crystal & space group & method & result \\
\hline
C8H8Ag2N6O7S & Cc & r2SCAN+rVV10 & hole mass mh at 20 degrees from [101] 26 m0 \\
silver indium tin sulfide (AgInSnS4) & Imma & r²SCAN & a-axis hole mass mh,a 0.52 m0; hole mass parallel to the c-axis 1.3 m0; mh* along b 1.6 m0 \\